HSE06 on r²SCAN+rVV10 geometries predicts that the (10-10)-oriented 180° domain wall in AgI with the wurtzite structure (zigzag-type domain wall, IDB* configuration, strained biaxially by +3% transverse to the polar axis) (remark: not checked against measurements; small changes of the gap are unreliable) has a calculated bandgap (of a single domain, on the supercell's k-mesh) of 2.56 eV, a calculated bandgap (with the walls, on the supercell's k-mesh) of 2.51 eV, an E_VBM − E_VBM(single domain) of -0.02 eV and a CBM relative to the single-domain CBM of -0.07 eV.
HSE06 on r²SCAN+rVV10 geometries predicts that polar orthorhombic (Pca21) Hf0.5Zr0.5O2 ((001) thin film, in-plane biaxial strain +1%, one Hf16Zr16O64 quasirandom supercell, homogeneous ferroelectric switching along the polar/spacer layer-exchange path) has a calculated bandgap (at the transition state) of 6.01 eV.
HSE06 on r²SCAN+rVV10 geometries predicts that Mg+Hf co-substituted AlN in the zinc blende structure (cation site fractions: Mg 25%, Hf 25%) (zero pressure, one Al24Mg12Hf12N48 SQS) (remark: this method missed its lab check) has a calculated bandgap (counting any defect levels) of 2.49 eV.
HSE06 gives polar orthorhombic HfO2 with Ti substituting for 6.25% of the cations (zero pressure, one Hf30Ti2O64 SQS) (remark: not checked against measurements) a calculated bandgap (counting any defect levels) of 4.77 eV.
DD-PBE0 on r²SCAN+rVV10 geometries predicts that anatase TiO2 with 1 La for Ti and 1 Sb for Ti in 8 formula units (lowest arrangement found, stress-free, space group P1) (remark: not checked against measurements) has a calculated bandgap of 3.78 eV.
HSE06 on r²SCAN+rVV10 geometries gives polar orthorhombic ZrO2 with Ti substituting for 12.5% of the cations (all stresses relaxed to zero, one SQS model Zr28Ti4O64, homogeneous (not domain-wall) switching with polar and spacer layers swapped) (remark: the band's highest image may be no saddle; another path to the same state is lower) a calculated bandgap (at the transition state) of 5.04 eV.
HSE06 on r²SCAN+rVV10 geometries predicts that Sc- and Nb-codoped o-HfO2 (Pca2₁), Sc at 3.12% and Nb at 3.12% of the cation sublattice (all stresses relaxed to zero, one SQS model Hf30ScNbO64, homogeneous (not domain-wall) switching with polar and spacer layers swapped) (remark: another path to the same state is lower) has a calculated bandgap (at the transition state) of 5.18 eV.
HSE06 on r²SCAN+rVV10 geometries predicts that orthorhombic Pca2_1 Hf0.5Zr0.5O2 with La and Ti on 6.25% and 3.12% of the cation sites and compensating V_O on 1.56% of the O sites (all stresses relaxed to zero, one SQS model Zr15Hf14La2TiO63, homogeneous (not domain-wall) switching with polar and spacer layers swapped) has a calculated bandgap (at the transition state) of 4.82 eV.
r2SCAN gives antipolar orthorhombic (Pbca) HfO2 with uncompensated vacancies on 4.69% of the O sites (stress-free, Hf32O61 cell) (remark: not checked against measurements) a calculated bandgap (counting any defect levels) of 1.33 eV.
HSE06 on r²SCAN+rVV10 geometries predicts that B-substituted GaN in the layered hexagonal phase, kept flat, with B at 4.17% cation-site occupancy (epitaxially strained to the (0001) plane of the wurtzite phase at 0% biaxial strain, single Ga46B2N48 SQS) (remark: this method missed its lab check) has a calculated bandgap (counting any defect levels) of 3.46 eV.
DD-PBE0 on r²SCAN+rVV10 geometries gives perovskite BaTiO3:Hf (2 Hf_Ti per 8 f.u.) (one quasirandom arrangement, vanishing stress tensor, sp. gr. Cm) (remark: not checked against measurements) a calculated bandgap of 4.12 eV.
PBEsol predicts that Pca2_1 HfO2:Y with 6.25% Y on the cation sublattice and 1.56% compensating plus 1.56% uncompensated V_O on the O sublattice (zero pressure, one Hf30Y2O62 SQS) (remark: not checked against measurements) has a calculated bandgap (counting any defect levels) of 1.37 eV.
HSE06 on r²SCAN+rVV10 geometries predicts that polar orthorhombic (Pca21) HfO2 with Zr on 50% of the cation sites, with the dopants filling adjacent cation planes in turn, normal to the polar phase's a axis (stress-free, Hf16Zr16O64 cell, uniform polarization reversal through the tetragonal structure) has a calculated bandgap (at the transition state) of 5.94 eV.
LDA gives (Y, Mo)-codoped t-ZrO2 (P42/nmc) with dopants on 12.5% and 6.25% of cation sites, respectively (zero pressure, one Zr26Y4Mo2O64 SQS) (remark: not checked against measurements) a calculated bandgap (counting any defect levels) of 2.30 eV.
HSE06 on r²SCAN+rVV10 geometries predicts that the 180° domain wall on (010) in polar orthorhombic (Pca21) Hf0.5Zr0.5O2 (with the tetragonal pattern reversed and the polar layers in register, which is locally Pbca, cations ordered in planes that alternate along c) (remark: not checked against measurements) has a calculated bandgap (of a single domain, on the supercell's k-mesh) of 5.62 eV, a calculated bandgap (with the walls, on the supercell's k-mesh) of 5.58 eV, an E_VBM − E_VBM(single domain) of -0.01 eV and a CBM relative to the single-domain CBM of -0.06 eV.
HSE06 on r²SCAN+rVV10 geometries predicts that calcium- and titanium-codoped wurtzite AlN, with 16.7% and 16.7% of cation sites occupied, respectively (zero pressure, one Al32Ca8Ti8N48 SQS) (remark: this method missed its lab check) has a calculated bandgap (counting any defect levels) of 2.48 eV.
HSE06 predicts that charge-compensated Nb-doped monoclinic ZrO2 (P21/c) with Nb on 12.5% of the metal sites and metal vacancies on 3.12% of the metal sites (zero pressure, one Zr27Nb4O64 SQS) (remark: not checked against measurements) has a calculated bandgap (counting any defect levels) of 4.71 eV.
HSE06 on r²SCAN+rVV10 geometries gives polar orthorhombic (Pca21) HfO2 with Nd on 6.25% of the cation sites and compensating vacancies on 1.56% of the O sites (stress-free, one quasi-random Hf30Nd2O63 cell, lowest unconstrained path found for polarization reversal in 32 formula units) (remark: 4f levels left out) a calculated bandgap (at the transition state) of 5.06 eV.
r2SCAN predicts that Mg-doped tetragonal (P42/nmc) Hf0.5Zr0.5O2 with Mg on 3.12% of cation sites and compensating vacancies on 1.56% of O sites (in-plane lattice fixed to the polar phase's (001) plane at +1% biaxial strain, most stable orientation of this phase, one Zr16Hf15MgO63 special quasirandom structure) (remark: not checked against measurements; the tetragonal cell is distorted, and is tetragonal only on average) has a calculated bandgap (counting any defect levels) of 4.48 eV.
HSE06 on r²SCAN+rVV10 geometries gives polar orthorhombic (Pca21) HfO2 ((111)-oriented film under +1% epitaxial (biaxial) strain, coherent polarization switching through the tetragonal phase) a calculated bandgap (at the transition state) of 6.42 eV.
r2SCAN gives 50 cation% Sc-doped layered hexagonal GaN (buckling suppressed, dopants filling complete columns parallel to c) (Ga24Sc24N48 supercell, zero stress) (remark: the same calculation in HSE06 missed its lab check) a calculated bandgap (counting any defect levels) of 1.77 eV.
HSE06 on r²SCAN+rVV10 geometries predicts that wurtzite GaN with titanium substituted on 18.8% of cation sites and a compensating cation-vacancy concentration of 6.25% of cation sites (no applied stress, one quasirandom Ga36Ti9N48 supercell, lowest-energy route found for polarity inversion of 48 f.u., path unconstrained) has a calculated bandgap (at the transition state) of 2.87 eV.
HSE06 predicts that wurtzite AlN with Sc on 33.3% of the cation sites, with the dopants filling adjacent basal planes in turn (stress-free, Al32Sc16N48 cell) (remark: this method missed its lab check) has a calculated bandgap (counting any defect levels) of 4.44 eV.
r2SCAN gives ZrO2:Be (Pca2₁, 3.12% cation-site substitution, 1.56% of O sites vacant for charge balance) (zero pressure, one Zr31BeO63 SQS) (remark: not checked against measurements) a calculated bandgap (counting any defect levels) of 4.07 eV.